compound  symmetry  case  method  remark  result
titanium diboride  P6/mmm  Be diffusion via vacancies, Ti-substitutional, in a pair with V_Ti, rich limits at Δμ$_{i}$ = 0 or zero vacancy formation energy, whichever is reached first, without other compounds  RPBE on r2SCAN geometries  the same calculation in r2SCAN missed its lab check; may not be converged with the cell's size; diffusion in real samples may be far faster  diffusion activation energy at the equilibrium vacancy concentration under Ti-rich conditions 9.45 eV; diffusion activation energy at the equilibrium vacancy concentration under B-rich conditions 6.34 eV
substitutional zinc (Zn_Al) near the interface in an amorphous Al$_{2}$O$_{3}$-on-InGa$_{3}$Zn$_{2}$O$_{8}$ stack, both layers amorphous  -  2.0 Å from interface 2 in a-Al$_{2}$O$_{3}$, coordinated by 4 O  HISS  one site in one model; a metastable level in HSE06; involves a charge at which the stack's own anions bond to each other; not converged with the cell's size; the same calculation in HSE06 missed its lab check  Fermi level above the amorphous InGa$_{3}$Zn$_{2}$O$_{8}$ VBM at which charge states +1 and 0 have equal formation energy 2.25 eV
short-circuited Mo(110)/wurtzite Al$_{0.67}$Sc$_{0.33}$N(0001)/Mo(110) capacitor  -  8 cation planes thick, ordered alloy with zigzag chains of the rarer cation, bcc Mo strained to fit the film, abrupt single-domain model, polarized from bottom to top, with one N vacancy in the outermost layer at the top interface, one per 83 Å², neutral cell  RPBE on r2SCAN+rVV10 geometries  not checked against measurements  uncorrected vacancy formation energy referenced to N$_{2}$ at 0 K 2.39 eV
melt-quenched amorphous InGaZnO$_{4}$ (quench rate 270 K/ps)  -  O atom (bonded to 1 In and 2 Ga; 2.46 Å from the defect) at an O vacancy with one H 3.6 Å away (charge -1; as H on metal; the missing O was bonded to 2 In and 1 Ga; the metals nearest to the vacant site are Zn at 1.5 Å, In at 1.9 Å, Zn at 2.1 Å, Zn at 2.6 Å and Ga at 3.0 Å)  DFT (r2SCAN)  not checked against measurements; a learned potential made the glass; metals trap two of the electrons, and in HSE06 such forms are almost never as stable as charge +1; includes a lasting rearrangement of the glass; without the cell's charged background, about 0.2 eV higher per unit of positive charge; with the core hole its sign may differ  initial-state O 1s binding energy relative to the average for oxygen in the defect-free film -0.11 eV; ΔE$_{B}$(O 1s, initial state) with respect to the same site in the defect-free cell -0.04 eV